Calculated properties

When BaTeF6 in C2/m is calculated with r2SCAN (remark: without LO-TO splitting), the highest-frequency Γ mode without LO–TO splitting is 548 cm⁻¹.
We ran EAM (force field) on W2PtPd3 in Pmm2 (remark: without LO-TO splitting) and found that its highest-frequency Γ mode without LO–TO splitting is 182 cm⁻¹.